[r2SCAN] cubic Bi5La3O12(110) (I-43m, No. 217): valence band maximum below the vacuum level = 4.82 eV
[band alignment in G0W0 (on r²SCAN's bands)] orthorhombic BiS6Sb3(001) (Pmc2_1, No. 26) (remark: from the mean of two unlike faces): IP (G0W0) = 6.22 eV, electron affinity χ of the lowest-energy surface from G_0W_0 = 4.38 eV
[r2SCAN] rock-salt CHf(100) (Fm-3m, No. 225): γ_surf = 1.87 J/m²; vs measured: CHf (phase not stated): mean surface energy = 1.825 J/m² (1773 K, multiphase equilibrium)
[the study of a defect (r²SCAN, against HSE06's band edges)] trigonal GaGeO3 (P-31m, No. 162), cobalt substituting for germanium (Co_Ge): defect formation energy E_f (EF at midgap, most favorable chemical potentials) = 3.05 eV
[r2SCAN] orthorhombic Ba5Bi2O2 (Pnma, No. 62): ρ_calc = 5.81 g/cm³, ΔE vs. competing phases = 29 meV per atom, cohesive energy per atom = 4.18 eV atom⁻¹
[r²SCAN+rVV10] Sr3Ni4As4 (Immm): ρ_calc = 6.29 g/cm³, ΔE vs. competing phases = 44 meV per atom, cohesive energy per atom = 4.23 eV atom⁻¹, DOS at the Fermi level = 0.61 per eV per atom
[GW (G₀W₀@r²SCAN)] orthorhombic AcO4Ta (Cmc2_1, No. 36): calculated energy band gap = 5.24 eV
[HSE06] cubic double perovskite AlO6Sr2Ta: calculated energy band gap = 5.28 eV
[LDA] tetragonal FeIn3(101) (P4_2/mnm, No. 136), treated as non-magnetic: γ_surf = 1.31 J/m²
[r²SCAN+U] perovskite GaHoO3: ρ_calc = 8.66 g/cm³, ΔE vs. competing phases = 27 meV per atom
[r2SCAN] orthorhombic Ag6MgZn6 (Immm, No. 71): heat of formation = -0.07 eV atom⁻¹
[r2SCAN] monoclinic Ba2GeO5Pb (P2_1, No. 4): magnetization M = 0.00 μB per atom